DFT results

compound, space group, measured, theory, result
scandium beryllium arsenide ScBe3As3, "R-3, #148", -, r2SCAN+rVV10, density 4.29 g/cm3; ΔE vs. competing phases -16 meV atom⁻¹; cohesion energy 4.19 eV/atom
Mn3Si, Fm-3m, "density = 6.6 g/cm³ (cubic, theoretical density)", r2SCAN, density 7.11 g/cm3; ΔE vs. competing phases 81 meV atom⁻¹; cohesion energy 3.79 eV/atom; D(EF) 0.53 per eV per atom
AlGeP, "P3m1, #156", -, r2SCAN, density 3.38 g/cm3; ΔE vs. competing phases 63 meV atom⁻¹; cohesion energy 4.06 eV/atom
Ba2ZnSi2O7, "P-421m, #113", Ba2ZnSi2O7 (C2/c): density = 4.75 g/cm³ (Eu-doped), r2SCAN+U, density 4.62 g/cm3
nickel indium antimonide Ni4InSb, "P-6m2, #187", -, r2SCAN+rVV10, density 9.71 g/cm3; ΔE vs. competing phases 95 meV atom⁻¹; cohesion energy 4.26 eV/atom; D(EF) 0.62 per eV per atom
β-NaVO3, Pnma, "density = 2.92 g/cm³ (β, metamunirite, calculated from unit cell, X-ray)", r2SCAN, density 2.96 g/cm3; ΔE vs. competing phases 10 meV atom⁻¹; cohesion energy 5.35 eV/atom
palladium indium selenide Pd2InSe3, "P-3m1, #164", -, r2SCAN, density 7.38 g/cm3; ΔE vs. competing phases 54 meV atom⁻¹; cohesion energy 3.49 eV/atom; D(EF) 0.39 per eV per atom
Pd-Ag-Hg compound Pd6AgHg5, "P2/m, #10", -, r2SCAN, density 14.05 g/cm3; ΔE vs. competing phases -6 meV atom⁻¹; cohesion energy 2.71 eV/atom; D(EF) 0.23 per eV per atom
Lu2(CN2)3, "R-3c, #167", -, r2SCAN, density 4.63 g/cm3; ΔE vs. competing phases -161 meV atom⁻¹; cohesion energy 6.37 eV/atom
potassium manganese chromium sulfide K2MnCr2S6, "C2/m, #12", -, r2SCAN, density 3.01 g/cm3; ΔE vs. competing phases 3 meV atom⁻¹; cohesion energy 3.86 eV/atom
lithium mercury vanadium oxide LiHgVO4, "P-421m, #113", -, r2SCAN+rVV10, density 5.66 g/cm3; ΔE vs. competing phases 15 meV atom⁻¹; cohesion energy 4.62 eV/atom
C40 CrSi2, P6222, "density = 4.95 g/cm³ (300 K, bulk sample)", r2SCAN, density 5.17 g/cm3; ΔE vs. competing phases 21 meV atom⁻¹; cohesion energy 4.52 eV/atom
InGeSe, "R-3m, #166", -, optB86b-vdW, density 5.32 g/cm3; ΔE vs. competing phases 8 meV atom⁻¹
Sr2MnSbO6, I4/m, -, r2SCAN+U, density 5.95 g/cm3; ΔE vs. competing phases -23 meV atom⁻¹
Ag2S, Cmcm, Ag2S (P21/c): cohesive energy = 3.03 eV per atom (heats of formation); Ag2S (beta): density = 7.32 g/cm³ (298 K), r2SCAN+rVV10, density 7.09 g/cm3; ΔE vs. competing phases -46 meV atom⁻¹; cohesion energy 3.25 eV/atom
palladium germanide Pd3Ge2, "Cmcm, #63", -, r2SCAN+rVV10, density 9.87 g/cm3; ΔE vs. competing phases 45 meV atom⁻¹; cohesion energy 4.74 eV/atom; D(EF) 0.29 per eV per atom